r²SCAN+U predicts that ReMo₂Ba₄O₁₂ [#166] has a magnetic moment of 0.00 μB/atom. r2SCAN gives the (010) surface of Li2Mn2GeO5 [P21] (remark: may be polar) a surface energy of 1.08 J/m2. r²SCAN+U predicts that Fe₂NiLi₂O₅ [#2] has a bulk modulus of 149 GPa. r²SCAN+U gives WMn₃O₆ [#205] a bulk modulus of 115 GPa. r2SCAN predicts that TiCa₃O₅ [#11] has a volume of 14.2 Å³/atom. r²SCAN+rVV10 predicts that Cu₄SO₄Te [#14] has a density of 5.95 g/cm³, an energy above competing phases of 21 meV/atom, a cohesive energy of 4.11 eV/atom and a states at Fermi level of 0.21 per eV per atom. r²SCAN+rVV10 gives Na4MgWO6 [C2] a bulk modulus of 95 GPa. r2SCAN predicts that Ga₂BeGeN₄ [#33] has a density of 5.62 g/cm³, an energy above competing phases of 15 meV/atom and a cohesive energy of 4.76 eV/atom. r²SCAN+U predicts that Cu₂La₂O₅ [#59] has a largest atomic moment of 0.63 μB, a magnetisation of 0.00 T and a lead of parallel spins over the best other order of -34.2 meV per magnetic atom. r²SCAN+rVV10 predicts that HfTe₂ [#227] has a formation energy of -0.96 eV/atom. LDA+U, by the generalised Bloch theorem predicts that MnLiSBr [#31] has a period of the spin spiral, by the generalised Bloch theorem of 11 Å. r2SCAN predicts that MnFe2P3 [Pnma] has a magnetic moment of 0.00 μB/atom. r²SCAN+U gives NiYBaO₄ [#47] (remark: the magnetic order is undecided) a magnetic moment of 0.14 μB/atom. r²SCAN+rVV10 predicts that ZrN₂O₅ [#3] has a density of 2.50 g/cm³, an energy above competing phases of 156 meV/atom and a cohesive energy of 5.14 eV/atom. r2SCAN gives Ru₂CaGe₂ [#139] a density of 7.13 g/cm³, an energy above competing phases of -78 meV/atom, a cohesive energy of 5.05 eV/atom and a states at Fermi level of 0.38 per eV per atom. r2SCAN gives WGa₂CaTe₆ [#1] a volume of 34.4 Å³/atom. r2SCAN predicts that Hf₃InN₅ [#2] has a formation energy of -1.43 eV/atom. r²SCAN+rVV10 predicts that BaCN₂ [#167] has a volume of 19.5 Å³/atom. r2SCAN predicts that AlAcO₃ [#221] has a formation energy of -3.61 eV/atom. PBEsol gives Co₂MgLa [#51] a density of 6.23 g/cm³, an energy above competing phases of 25 meV/atom and a states at Fermi level of 1.15 per eV per atom. r²SCAN+DMFT at 600 K with a fixed double counting, paramagnetic predicts that CoFeMgYGe₂ [#115] (double counting: fixed, bands: r2scan, kelvin: 600) has a paramagnet's gap by DMFT of 0.0 eV, a paramagnet's largest lasting local moment along one axis by DMFT of 1.40 μB and a largest instantaneous local moment along one axis by DMFT of 2.18 μB. HSE06+D3 predicts that Cr2Sn2S5 [P2/c] has a computed least direct gap of 1.31 eV and a density of 4.59 g/cm³. r2SCAN gives the (10-12) surface of NbCr2GaC2 [P63/mmc] a surface energy of 2.10 J/m2. PBEsol+DMFT at 600 K with a fixed double counting, paramagnetic gives SnInV₆ [#38] a paramagnet's gap by DMFT of 0.0 eV, a mass enhancement by DMFT of 1.48, an electronic heat capacity coefficient γ by DMFT, per formula unit of 38.0 mJ/(mol K²), a largest instantaneous local moment along one axis by DMFT of 2.01 μB and a paramagnet's largest lasting local moment along one axis by DMFT of 0.47 μB. r2SCAN gives ThSrN₂ [#166] a shear modulus of 72 GPa and a Young's modulus of 181 GPa. r2SCAN gives PbMgCa(2 1 0) [#62] a surface energy of 0.71 J/m2. r2SCAN gives Cu₂WBa [#147] a formation energy of 0.05 eV/atom. Boltzmann equation in the hybrid HSE06 predicts that L21 TiFe₂Si (temperature: 300, grain: 50) has a mean lattice thermal conductivity at 300 K by the Boltzmann equation in HSE06 of 98.75 W/(m K), a lattice thermal conductivity in its worst direction at 300 K by the Boltzmann equation in HSE06 of 98.75 W/(m K), a ratio of the best direction's lattice thermal conductivity to the worst's at 300 K by the Boltzmann equation in HSE06 of 1.00, a mean width of the phonons, as a share of their frequency, at 300 K by the Boltzmann equation in HSE06 of 0.10 %, a share of the lattice thermal conductivity that is tunnelling between modes at 300 K by the Boltzmann equation in HSE06 of 0.00 % and a mean lattice thermal conductivity in grains of 50 nm at 300 K by the Boltzmann equation in HSE06 of 38.63 W/(m K). PET-OMat, harmonic, on a structure that the potential relaxed and DFT didn't predicts that Sc₂CuO₄ [#130] has a lowest optical phonon at Γ (negative if imaginary) by a learned potential of 113 cm⁻¹, a highest phonon at Γ without the LO shift by a learned potential of 605 cm⁻¹, a lowest phonon among the waves that double the cell (negative if imaginary) by a learned potential of 77 cm⁻¹, a most imaginary phonon (negative, or 0 if there is none) by a learned potential of 0 cm⁻¹, a top of the phonon spectrum by a learned potential of 606 cm⁻¹ and a mean phonon frequency by a learned potential of 335 cm⁻¹. r²SCAN+rVV10 gives Bi2ZnFeTe5 [P2/c] a density of 6.84 g/cm³, an energy above competing phases of 45 meV/atom and a cohesive energy of 2.94 eV/atom. r2SCAN gives TiMnRu2 [Fm-3m] a formation energy of -0.45 eV/atom. r²SCAN+U+rVV10 gives BiV3O6 [Pna21] a density of 6.47 g/cm³ and an energy above competing phases of 82 meV/atom.